{"formula": "Ga3Se2S", "sg": "Cm", "xc": "HSE06@PBE", "calculated Eg^dir [eV]": 1.735}
{"formula": "ordered CdS₀.₆Se₀.₂Te₀.₂", "sg": "R3m", "xc": "PET-OMat-S (machine-learned potential)", "elastic tensor component C44 [GPa]": 13.20}
{"formula": "InAl3N4", "sg": "P3m1", "case": "(11-20) surface, 8.0 Å film", "xc": "PBEsol", "ionization energy [eV]": 5.39}
{"formula": "cotunnite-type calcium hydride", "case": "neutral Hᵢ center, 24-atom host supercell", "xc": "r2SCAN", "maximum host-atom displacement [Å]": 0.125}
{"formula": "ordered LiTa₀.₅Nb₀.₅O₃", "sg": "R3", "xc": "MACE-MPA-0+D3(BJ) (machine-learned potential)", "bulk modulus B [GPa]": 119}
{"formula": "fcc ruthenium", "case": "(111) face, film thickness 4.4 Å", "xc": "PBE", "average nearest-neighbor distance ⟨dNN⟩ [Å]": 2.535, "geometric slab thickness excluding atomic radii [Å]": 2.002, "closest atom–atom distance [Å]": 2.535}
{"formula": "CuAlH4", "sg": "Cmmm", "xc": "PBE+D3(BJ)", "calculated VBM–CBM gap [eV]": 0.00}
{"formula": "PbBr₂ (lead bromide)", "sg": "P4₂/mnm", "case": "(100) face, film thickness 14.1 Å", "xc": "PET-OMAD-S (machine-learned potential)", "surface formation energy [J/m²]": 0.14}
{"formula": "ordered SrTe₀.₇₅S₀.₂₅", "sg": "Pm-3m", "xc": "PBEsol", "density ρ [g/cm3]": 4.684, "average nearest-neighbor distance ⟨dNN⟩ [Å]": 3.237, "a-axis length [Å]": 6.474, "average bond length from Te to its 6 closest atoms [Å]": 3.237, "average bond length from S to its 6 closest atoms [Å]": 3.237}
{"formula": "ordered FePS₁.₅Se₁.₅", "sg": "Cm", "xc": "rVV10", "atomic volume [Å^3/atom]": 21.2}
{"formula": "hexagonal Li3P", "sg": "P63/mmc", "case": "(11-20) surface, 6.3 Å film", "xc": "HSE06@PBE", "CBM depth below vacuum [eV]": 2.90}
{"formula": "LaMg₄", "sg": "Fmmm", "xc": "PET-MAD-S 1.6 (machine-learned potential)", "atomic volume [Å^3/atom]": 26.9}